V_O near the orthorhombic Hf0.5Zr0.5O2(100)/amorphous SiO2 interface, distance to interface 2 = 4.6 Å, in a-SiO2, Si coordination number 2 | hybrid DFT (HSE06) (remark: one site in one model; shallow levels aren't counted) | stable charge with the Fermi level at the VBM of orthorhombic Hf0.5Zr0.5O2 2 e | stable charge with the Fermi level at the CBM of orthorhombic Hf0.5Zr0.5O2 0.00 e
yttrium-doped Hf0.5Zr0.5O2 in the polar Pca2_1 phase, Y on 6.25% of cation sites with compensating V_O on 1.56% of O sites, (001) layer under equibiaxial strain of +1%, one Hf15Zr15Y2O63 special quasi-random cell, domain-wall-free switching through Pbcm with oxygen displaced across the cation layers | DFT (PBEsol) (remark: the same calculation in r2SCAN+rVV10 missed its lab check; real films switch at far lower fields) | intrinsic coercive field from the path's steepest slope (forward) 17.1 MV/cm | intrinsic coercive field from the path's steepest slope (backward) 16.5 MV/cm
amorphous Sc2O3, one H2O molecule, at one cell's lowest site, centred 1.94 Å from the nearest atom of the undisturbed glass, closest contact H to O 1.34 Å | PBE0-D3(BJ) on r²SCAN+rVV10 geometries (remark: not checked against measurements; a learned potential made the glass; for the intact gas, which may also react with the glass) | solution energy (from the free gas, negative if bound) -0.12 eV
gaseous SnClBr3, name: tribromochlorotin | PBE0-D3(BJ)//ωB97X-D3(BJ) (remark: not checked against measurements) | vertical ionization energy 10.59 eV | adiabatic ionization energy 10.21 eV | vertical electron affinity 1.64 eV | adiabatic electron affinity 2.64 eV | anion vertical detachment energy 3.53 eV
cubic In2O3, V_In, 6-coordinate In site, mean In–O bond length 2.18 Å, spin-only moments 1 μB (charge -2) and 0 μB (charge -3), charge -2 in a higher-lying local minimum | hybrid DFT (HSE06) (remark: one charge is never the lowest (negative U); such energies were too low in their lab check) | vertical photoionization energy (electron release from charge -3) 1.73 eV
Si44N62H26 supercell representing amorphous SiN:H with 20 at% H, one CH4 molecule, bottleneck aperture in one simulation box, ringed by 9 Si and 9 N atoms, centered 1.72 Å from the closest atom of the empty glass, 1.74 Å H-to-H closest contact | rev-vdW-DF2 on r²SCAN+rVV10 geometries (remark: not checked against measurements; the glass is a bond-switching model) | barrier to permeation (highest point of the easiest path through the glass, relative to the free gas) 1.92 eV | barrier to diffusion (highest point of the easiest path through the glass, relative to the lowest site) 2.33 eV
the reaction TiNCl* → TiN* + Cl* on N/Ti-terminated TiN(100) | RPBE//rev-vdW-DF2 (remark: this method puts whole depositions too far uphill) | reaction energy (each species adsorbed separately) 1.05 eV
tetragonal P42/nmc ZrO2 with Sc substituting 3.12% of the cation sites and F substituting 1.56% of the anion sites, no applied stress, one SQS realization with cell contents Zr31ScO63F | DFT (r2SCAN) (remark: not checked against measurements) | computed band gap (counting any defect levels) 4.6 eV